Simulation summary

| formula | space group | functional | mean distance d_avg of the 4 nearest atoms from the Nb site [Å] |
|---|---|---|---|
| Ag3NbO4 | C2/c | GGA-PBE | 1.872 |